Calculated properties

Within HSE06, Ge₂InO₇Sc (C2) (C2 atomic arrangement with 100% mixed pairs) is found to have a theoretical Eg of 4.8 eV.
Within HSE06, BiLiO₆Sc₂ (R3) (-0.75% biaxial strain parallel to (0001)) is found to have a theoretical Eg of 4.0 eV.